First-principles data

crystal, system, theory, remark, result
a regular Si-O bond near the interface of amorphous SiO2 on β-Ga2O3(-201), "1.7 Å into the amorphous SiO2 from interface 1, total charge 0, reaction: Si-O + a free H atom → Si• + H-O", r²SCAN+rVV10, "one path at one site in one model; the bonds that change differ from those named; an end point may not be fully relaxed; a higher saddle may be missing; more than one step, with one saddle converged; not checked against measurements", ETS − E(neutral site) − E(free H atom) 0.81 eV
bare beta-Ga₂O₃ (010), "band of the symmetric N-C stretch of CH3 bonded to N (one mode per cell) at the reacting site after the step SiMe3(NMe2) → SiMe3* + NMe2*, simulation cell of 1.4 nm²", r²SCAN+rVV10, such values missed their lab check in r2SCAN+rVV10; the product may have lower forms, ω_harm 908 cm^-1; harmonic frequency of the deuterated isotopologue (D replacing H) 816 cm^-1